According to r2SCAN meta-GGA, polar orthorhombic Hf0.5Zr0.5O2 (space group 29) with a cation-site Te fraction of 6.25% (stress-free, single Hf15Zr15Te2O64 special quasirandom structure, collective polarization reversal through the Pbcm intermediate with oxygen crossing the cation planes) (remark: the same calculation in r2SCAN+rVV10 missed its lab check; real films switch at far lower fields) has an intrinsic coercive field from the maximum slope of the switching path, forward of 18.2 MV/cm and an intrinsic coercive field from the maximum slope of the switching path, backward of 18.3 MV/cm. According to r2SCAN+rVV10, Pca2₁ ZrO2 with 3.12% Mg on cation sites, compensated by vacancies on 1.56% of O sites ((001)-oriented film at +2% epitaxial strain, biaxial, one Zr31MgO63 special quasirandom structure, uniform switching in which polar layers become spacers and vice versa) (remark: this method missed its lab check; the path passes a structure below both polar states; real films switch at far lower fields) has an intrinsic coercive field from the maximum slope of the switching path, forward of 30.4 MV/cm and an intrinsic coercive field from the maximum slope of the switching path, backward of 21.7 MV/cm. According to r2SCAN meta-GGA, polar orthorhombic (Pca21) Hf0.5Zr0.5O2 with Al on 6.25% of the cation sites and compensating vacancies on 1.56% of the O sites ((001) film at -1% biaxial strain, one quasi-random Hf15Zr15Al2O63 cell, uniform polarization reversal through the tetragonal structure) (remark: the same calculation in r2SCAN+rVV10 missed its lab check; the tetragonal structure is distorted; real films switch at far lower fields) has an intrinsic coercive field from the maximum slope of the switching path, forward of 8.2 MV/cm and an intrinsic coercive field from the maximum slope of the switching path, backward of 6.0 MV/cm. According to DFT (PBEsol), Hf0.5Zr0.5O2 in the polar orthorhombic Pca2_1 structure with La replacing 6.25% and Y replacing 6.25% of the cations, charge-balanced by vacancies on 3.12% of the O sites (stress-free, single Hf14Zr14La2Y2O62 special quasirandom structure, collective polarization reversal through the Pbcm intermediate with oxygen crossing the cation planes) (remark: the same calculation in r2SCAN+rVV10 missed its lab check; real films switch at far lower fields) has an intrinsic coercive field from the maximum slope of the switching path, forward of 17.8 MV/cm and an intrinsic coercive field from the maximum slope of the switching path, backward of 29.3 MV/cm. According to r2SCAN meta-GGA, Zr-doped Pca21 HfO2, 50% of cation sites, with (010)-layered dopants occupying adjacent cation planes in sequence (stress-free Hf16Zr16O64 supercell, uniform polarization switching through the Pbcm phase, oxygen passing through the cation planes) (remark: the same calculation in r2SCAN+rVV10 missed its lab check; real films switch at far lower fields) has an intrinsic coercive field from the maximum slope of the switching path, forward of 16.6 MV/cm and an intrinsic coercive field from the maximum slope of the switching path, backward of 16.6 MV/cm. At the r2SCAN meta-GGA level, Pca2₁ Hf0.5Zr0.5O2 with 3.12% Ca on cation sites, compensated by vacancies on 1.56% of O sites ((001)-oriented film at -3% epitaxial strain, biaxial, one Zr16Hf15CaO63 special quasirandom structure, uniform switching in which polar layers become spacers and vice versa) (remark: the same calculation in r2SCAN+rVV10 missed its lab check; real films switch at far lower fields) shows an intrinsic coercive field from the maximum slope of the switching path, forward of 11.0 MV/cm and an intrinsic coercive field from the maximum slope of the switching path, backward of 10.5 MV/cm. According to r2SCAN meta-GGA, Pca2₁ Hf0.5Zr0.5O2 with 6.25% Ga on cation sites, compensated by vacancies on 1.56% of O sites ((111) thin film, in-plane biaxial strain -1%, one Hf15Zr15Ga2O63 quasirandom supercell, homogeneous ferroelectric switching with the path passing through the tetragonal polymorph) (remark: the same calculation in r2SCAN+rVV10 missed its lab check; the tetragonal structure is distorted; real films switch at far lower fields) has an intrinsic coercive field from the maximum slope of the switching path, forward of 10.2 MV/cm and an intrinsic coercive field from the maximum slope of the switching path, backward of 4.8 MV/cm. According to r2SCAN meta-GGA, Pca2₁ ZrO2 with 6.25% Sc on cation sites, compensated by vacancies on 1.56% of O sites ((111)-oriented film at 0% epitaxial strain, biaxial, one Zr30Sc2O63 special quasirandom structure, uniform switching through the Pbcm phase, oxygen ions passing through the cation planes) (remark: the same calculation in r2SCAN+rVV10 missed its lab check; real films switch at far lower fields) has an intrinsic coercive field from the maximum slope of the switching path, forward of 15.8 MV/cm and an intrinsic coercive field from the maximum slope of the switching path, backward of 15.2 MV/cm. At the DFT (PBEsol) level, polar orthorhombic (Pca21) ZrO2 with Ge on 6.25% of the cation sites ((111) film at -2% biaxial strain, one quasi-random Zr30Ge2O64 cell, uniform polarization reversal with the polar and spacer layers swapping roles) (remark: the same calculation in r2SCAN+rVV10 missed its lab check; probably an upper bound; real films switch at far lower fields) shows an intrinsic coercive field from the maximum slope of the switching path, forward of 6.8 MV/cm and an intrinsic coercive field from the maximum slope of the switching path, backward of 7.0 MV/cm. According to DFT (PBEsol), polar orthorhombic HfO2 (space group 29) with a cation-site Te fraction of 3.12% (stress-free, single Hf31TeO64 special quasirandom structure, collective polarization reversal through the Pbcm intermediate with oxygen crossing the cation planes) (remark: the same calculation in r2SCAN+rVV10 missed its lab check; real films switch at far lower fields) has an intrinsic coercive field from the maximum slope of the switching path, forward of 18.7 MV/cm and an intrinsic coercive field from the maximum slope of the switching path, backward of 18.0 MV/cm. According to r2SCAN meta-GGA, GaN (wurtzite), Gd content 16.7% of cation sites ((0001) film, 0% biaxial strain, Ga40Gd8N48 SQS cell, homogeneous polarization switching via the h-BN-like structure) (remark: the same calculation in r2SCAN+rVV10 missed its lab check; real films switch at far lower fields) has an intrinsic coercive field from the maximum slope of the switching path, forward of 37.3 MV/cm and an intrinsic coercive field from the maximum slope of the switching path, backward of 36.9 MV/cm. At the r2SCAN+rVV10 level, Hf0.5Zr0.5O2 in the polar orthorhombic Pca2_1 structure doped with Si at 6.25% of cation sites and containing uncompensated O vacancies at 3.12% of O sites (stress-free, one SQS (Hf15Zr15Si2O62), homogeneous switching, polar layers become spacers and spacers become polar) (remark: this method missed its lab check; the polar phase is strongly distorted; real films switch at far lower fields) shows an intrinsic coercive field from the maximum slope of the switching path, forward of 18.9 MV/cm and an intrinsic coercive field from the maximum slope of the switching path, backward of 5.0 MV/cm. According to r2SCAN meta-GGA, o-HfO2 (Pca2₁, polar) with 4.69% of O sites vacant and uncompensated (stress-free Hf32O61 supercell, uniform polarization switching through the Pbcm phase, oxygen passing through the cation planes) (remark: the same calculation in r2SCAN+rVV10 missed its lab check; real films switch at far lower fields) has an intrinsic coercive field from the maximum slope of the switching path, forward of 16.2 MV/cm and an intrinsic coercive field from the maximum slope of the switching path, backward of 16.3 MV/cm. According to r2SCAN+rVV10, Pca2₁ Hf0.5Zr0.5O2 with 6.25% Gd on cation sites, compensated by vacancies on 1.56% of O sites ((111)-oriented film at +1% epitaxial strain, biaxial, one Hf15Zr15Gd2O63 special quasirandom structure, uniform switching in which polar layers become spacers and vice versa) (remark: this method missed its lab check; real films switch at far lower fields) has an intrinsic coercive field from the maximum slope of the switching path, forward of 9.8 MV/cm and an intrinsic coercive field from the maximum slope of the switching path, backward of 6.7 MV/cm. According to DFT (PBEsol), Pca2₁ HfO2 with 6.25% Al on cation sites, compensated by vacancies on 1.56% of O sites ((111) thin film, in-plane biaxial strain 0%, one Hf30Al2O63 quasirandom supercell, homogeneous ferroelectric switching with the path passing through the tetragonal polymorph) (remark: the same calculation in r2SCAN+rVV10 missed its lab check; the tetragonal structure is distorted; real films switch at far lower fields) has an intrinsic coercive field from the maximum slope of the switching path, forward of 11.6 MV/cm and an intrinsic coercive field from the maximum slope of the switching path, backward of 7.3 MV/cm. At the DFT-LDA level, GaN (wurtzite), Lu content 25% of cation sites (zero external stress, single Ga36Lu12N48 SQS cell, concerted ferroelectric switching via layered hexagonal geometry) (remark: the same calculation in r2SCAN+rVV10 missed its lab check; real films switch at far lower fields) shows an intrinsic coercive field from the maximum slope of the switching path, forward of 26.4 MV/cm and an intrinsic coercive field from the maximum slope of the switching path, backward of 25.6 MV/cm. At the r2SCAN+rVV10 level, Al0.83Sc0.17N (wurtzite), Lu content 12.5% of cation sites (zero external stress, single Al34Sc8Lu6N48 SQS cell, concerted ferroelectric switching via layered hexagonal geometry) (remark: this method missed its lab check; real films switch at far lower fields) shows an intrinsic coercive field from the maximum slope of the switching path, forward of 16.6 MV/cm and an intrinsic coercive field from the maximum slope of the switching path, backward of 17.7 MV/cm. At the DFT (PBEsol) level, polar orthorhombic ZrO2 (space group 29) with a cation-site Ce fraction of 6.25% ((111)-oriented film at +3% epitaxial strain, biaxial, one Zr30Ce2O64 special quasirandom structure, uniform switching through the Pbcm phase, oxygen ions passing through the cation planes) (remark: the same calculation in r2SCAN+rVV10 missed its lab check; real films switch at far lower fields) shows an intrinsic coercive field from the maximum slope of the switching path, forward of 15.0 MV/cm and an intrinsic coercive field from the maximum slope of the switching path, backward of 15.3 MV/cm. At the DFT (PBEsol) level, Ca- and Nb-codoped o-Hf0.5Zr0.5O2 (Pca2₁), Ca at 6.25% and Nb at 12.5% of the cation sublattice (stress-free, one SQS (Hf13Zr13Nb4Ca2O64), homogeneous switching, polar layers become spacers and spacers become polar) (remark: the same calculation in r2SCAN+rVV10 missed its lab check; real films switch at far lower fields) shows an intrinsic coercive field from the maximum slope of the switching path, forward of 10.2 MV/cm and an intrinsic coercive field from the maximum slope of the switching path, backward of 9.8 MV/cm. According to DFT (PBEsol), Pca2₁ HfO2 with 3.12% Ca on cation sites, compensated by vacancies on 1.56% of O sites ((111)-oriented film at -1% epitaxial strain, biaxial, one Hf31CaO63 special quasirandom structure, uniform switching through the Pbcm phase, oxygen ions passing through the cation planes) (remark: the same calculation in r2SCAN+rVV10 missed its lab check; real films switch at far lower fields) has an intrinsic coercive field from the maximum slope of the switching path, forward of 20.4 MV/cm and an intrinsic coercive field from the maximum slope of the switching path, backward of 19.4 MV/cm. According to r2SCAN meta-GGA, AlN (wurtzite), Sc content 41.7% of cation sites ((0001) film, -1% biaxial strain, Al28Sc20N48 SQS cell, homogeneous polarization switching via the h-BN-like structure) (remark: the same calculation in r2SCAN+rVV10 missed its lab check; real films switch at far lower fields) has an intrinsic coercive field from the maximum slope of the switching path, forward of 23.2 MV/cm and an intrinsic coercive field from the maximum slope of the switching path, backward of 23.4 MV/cm. At the DFT-LDA level, Al0.75Sc0.25N (wurtzite), Y content 8.33% of cation sites ((0001) film, -1% biaxial strain, Al32Sc12Y4N48 SQS cell, homogeneous polarization switching via the h-BN-like structure) (remark: the same calculation in r2SCAN+rVV10 missed its lab check; real films switch at far lower fields) shows an intrinsic coercive field from the maximum slope of the switching path, forward of 27.0 MV/cm and an intrinsic coercive field from the maximum slope of the switching path, backward of 25.8 MV/cm. According to r2SCAN+rVV10, polar orthorhombic (Pca21) HfO2 with Te on 12.5% of the cation sites (stress-free, one quasi-random Hf28Te4O64 cell, uniform polarization reversal with the polar and spacer layers swapping roles) (remark: this method missed its lab check; real films switch at far lower fields) has an intrinsic coercive field from the maximum slope of the switching path, forward of 17.9 MV/cm and an intrinsic coercive field from the maximum slope of the switching path, backward of 16.0 MV/cm. According to DFT (PBEsol), polar orthorhombic ZrO2 (space group 29) with a cation-site Ge fraction of 6.25% (stress-free, one SQS (Zr30Ge2O64), homogeneous switching, polar layers become spacers and spacers become polar) (remark: the same calculation in r2SCAN+rVV10 missed its lab check; real films switch at far lower fields) has an intrinsic coercive field from the maximum slope of the switching path, forward of 6.1 MV/cm and an intrinsic coercive field from the maximum slope of the switching path, backward of 6.1 MV/cm. At the r2SCAN+rVV10 level, polar orthorhombic (Pca21) ZrO2 with La on 12.5% of the cation sites and Ta on 12.5% of the cation sites (stress-free, one quasi-random Zr24La4Ta4O64 cell, uniform polarization reversal with the polar and spacer layers swapping roles) (remark: this method missed its lab check; the polar phase is strongly distorted; real films switch at far lower fields) shows an intrinsic coercive field from the maximum slope of the switching path, forward of 3.8 MV/cm and an intrinsic coercive field from the maximum slope of the switching path, backward of 6.0 MV/cm. According to r2SCAN meta-GGA, polar orthorhombic (Pca21) HfO2 ((101) film at +2% biaxial strain, uniform polarization reversal with the polar and spacer layers swapping roles) (remark: the same calculation in r2SCAN+rVV10 missed its lab check; another path to the same state is lower; real films switch at far lower fields) has an intrinsic coercive field from the maximum slope of the switching path, forward of 12.7 MV/cm and an intrinsic coercive field from the maximum slope of the switching path, backward of 12.8 MV/cm. At the DFT-LDA level, polar orthorhombic (Pca21) HfO2 with Sc on 3.12% of the cation sites and Ta on 3.12% of the cation sites (stress-free, one quasi-random Hf30ScTaO64 cell, uniform polarization reversal through the tetragonal structure) (remark: the same calculation in r2SCAN+rVV10 missed its lab check; real films switch at far lower fields) shows an intrinsic coercive field from the maximum slope of the switching path, forward of 18.8 MV/cm and an intrinsic coercive field from the maximum slope of the switching path, backward of 19.0 MV/cm. According to r2SCAN+rVV10, wurtzite GaN alloyed with Mg and Hf at 16.7% and 16.7% of the cation sites, respectively (zero external stress, single Ga32Mg8Hf8N48 SQS cell, concerted ferroelectric switching via layered hexagonal geometry) (remark: this method missed its lab check; real films switch at far lower fields) has an intrinsic coercive field from the maximum slope of the switching path, forward of 21.8 MV/cm and an intrinsic coercive field from the maximum slope of the switching path, backward of 22.6 MV/cm. According to r2SCAN meta-GGA, polar orthorhombic (Pca21) HfO2 with Mg on 3.12% of the cation sites and compensating vacancies on 1.56% of the O sites ((001) film at -2% biaxial strain, one quasi-random Hf31MgO63 cell, uniform polarization reversal through the tetragonal structure) (remark: the same calculation in r2SCAN+rVV10 missed its lab check; real films switch at far lower fields) has an intrinsic coercive field from the maximum slope of the switching path, forward of 16.5 MV/cm and an intrinsic coercive field from the maximum slope of the switching path, backward of 14.6 MV/cm. At the r2SCAN+rVV10 level, ZrO2 in the polar orthorhombic Pca2_1 structure with Y replacing 12.5% and Ti replacing 6.25% of the cations, charge-balanced by vacancies on 3.12% of the O sites (stress-free, single Zr26Y4Ti2O62 special quasirandom structure, collective polarization reversal through the Pbcm intermediate with oxygen crossing the cation planes) (remark: this method missed its lab check; the polar phase is strongly distorted; real films switch at far lower fields) shows an intrinsic coercive field from the maximum slope of the switching path, forward of 15.3 MV/cm and an intrinsic coercive field from the maximum slope of the switching path, backward of 20.9 MV/cm. At the DFT-LDA level, polar orthorhombic ZrO2 (space group 29) with a cation-site Te fraction of 6.25% (unstressed, one Zr30Te2O64 SQS, uniform polarization inversion, polar → tetragonal → reversed polar) (remark: the same calculation in r2SCAN+rVV10 missed its lab check; real films switch at far lower fields) shows an intrinsic coercive field from the maximum slope of the switching path, forward of 15.9 MV/cm and an intrinsic coercive field from the maximum slope of the switching path, backward of 15.9 MV/cm. According to r2SCAN+rVV10, Pca2₁ HfO2 with 12.5% Bi on cation sites, compensated by vacancies on 3.12% of O sites (unstressed, one Hf28Bi4O62 SQS, uniform polarization inversion, polar → tetragonal → reversed polar) (remark: this method missed its lab check; real films switch at far lower fields) has an intrinsic coercive field from the maximum slope of the switching path, forward of 13.0 MV/cm and an intrinsic coercive field from the maximum slope of the switching path, backward of 12.6 MV/cm.